Calculated properties

Hf₃CB₂ in I4/mmm was studied in DFT-HSE06 (remark: doubtful: it includes the strain energy of another functional's geometry), where its ΔHf equals -0.60 eV atom⁻¹.

Cs₃TaTe₂Po₂ in Fmm2 was studied in mBEEF, where its ΔHf equals -0.80 eV atom⁻¹.

Sn₂Pb₃Si₃ in Cmm2 (-0.5% biaxial strain in the (001) plane) was studied in TM, where its electronic DOS in a window of about ±0.2 eV centered on the Fermi energy equals 0.173 states/eV per atom.

W₂Ru₆Al₃Ga in I4mm was studied in DFT-r2SCAN, where its average volume per atom equals 13.8 Å^3/atom.

Within DFT-HSE06, MnGa₂SO₃ in P1 (remark: not the ground state) is found to have a mean interatomic distance between oxygen and its 3 nearest neighbouring atoms of 1.925 Å.

HP-Bi2O3 in P31c (-0.8% biaxial strain in the (0001) plane) was studied in PET-OMat-S (machine-learned potential), where its strain energy equals 0.610 meV/atom and its ⟨σ∥⟩ (tension positive) equals -0.742 GPa.

Within DFT-r2SCAN, TiAl₂ in Cmmm (remark: without LO-TO splitting) is found to have a maximum zone-center phonon frequency (no LO-TO splitting) of 362 cm^-1.

Within DFT-r2SCAN, SrIrGe₃ in I4mm (on the lattice of SrNiGe3) is found to have an average nearest-neighbor distance of 2.565 Å and a mean bond length between the Ir site and its 5 nearest neighbours of 2.420 Å.